Computed values

Within r2SCAN meta-GGA, the (010) surface of monoclinic NbW₃Mo₆ (P2₁/m, no. 11) (8.9 Å film) is found to have a surface energy of 3.1 J/m². Within vdW-DF3-opt1, the (001) surface of Ca2Pd2Au3 (C2/m) (12.8 Å film) (remark: doubtful: it includes the strain energy of another functional's geometry) is found to have a surface energy of 1.3 J/m².